Computed values

## Cs2PtF4Cl2 [I4/mmm], -1% uniaxial strain along [001]
MGGAC results
calculated electronic band gap: 2.85 eV

## SrCaMgAsSb [Cmc21]
DFT (LDA) results
calculated electronic band gap: 0.92 eV

## Ti2PdN (titanium palladium nitride) [R3m]
DFT-HSE06 results
calculated electronic band gap: 0.00 eV

## Li-Zr-Pt-In compound LiZrPtIn [F-43m]
DD-PBE0 results
calculated electronic band gap: 1.30 eV

## ordered Mg0.5Hg0.5O [P63/mmc]
DFT-r2SCAN results
remark: doubtful: two programs disagree under PBEsol
calculated electronic band gap: 2.27 eV

## SrLa2SnO6 (strontium lanthanum tin oxide) [R3]
DFT-HSE06 results
calculated electronic band gap: 5.11 eV

## wurtzite LaN [P63mc]
GW (G0W0 from HSE06) results
calculated electronic band gap: 2.24 eV

## Cs4TlCl5 (cesium thallium chloride) [I4], under uniaxial strain of -2.4% in the [100] direction
DFT-HSE06 results
calculated electronic band gap: 5.21 eV

## BaAl2C2 (barium aluminum carbide) [P-3m1]
DFT-PBEsol results
calculated electronic band gap: 0.00 eV

## MgY2SnO6 (magnesium yttrium tin oxide) [R-3]
DFT (LDA) results
calculated electronic band gap: 4.24 eV

## Ga4AlBP6 [P3m1]
r²SCAN0 results
calculated electronic band gap: 2.29 eV

## Mg2CdZnO4 [Cm], -0.5% biaxial strain in the (001) plane
DFT-HSE06 results
calculated electronic band gap: 2.97 eV

## AuCu2SbS4 [I-42m]
PBEsol+D3(BJ) results
calculated electronic band gap: 0.00 eV

## Rh-Sn compound Rh3Sn [Fmmm]
DFT-HSE06 results
calculated electronic band gap: 0.00 eV

## GeSiC2 [P-6m2], +1% uniaxial strain along [11-20], other dimensions held
r²SCAN+D3(BJ) results
calculated electronic band gap: 1.74 eV

## ordered SrS0.5Te0.5 [R3m]
DFT-HSE06 results
calculated electronic band gap: 2.44 eV